{"formula": "indium gallium selenide (InGa3Se4)", "case": "Hg at the In position in a sheet, substituted fraction x = 1/4", "xc": "r2SCAN meta-GGA", "total spin magnetic moment of the cell [Bohr magnetons]": 1, "largest single-site spin moment (m_max) [Bohr magnetons]": 0.076}
{"formula": "TiHfCN", "sg": "P4mm", "case": "Zr substituting for Hf (next to 4 C and 2 N), 25% Zr", "xc": "r2SCAN meta-GGA", "density of states N(E) averaged over approximately EF ± 0.4 eV [states/eV per atom]": 0.253}
{"formula": "monoclinic titanium vanadium tantalum oxide (TiV2TaO8)", "sg": "Pm", "xc": "SCAN", "density of states N(E) averaged over approximately EF ± 0.4 eV [states/eV per atom]": 0.241, "spin polarization around the Fermi energy [%]": 99.90, "largest single-site spin moment (m_max) [Bohr magnetons]": 1.489}
{"formula": "orthorhombic gallium aluminum arsenide (Ga2AlAs3)", "sg": "Imm2", "case": "(010) face, 12.1 Å thick layer", "xc": "PBE+rVV10L", "electron affinity (EA) [eV]": 4.24}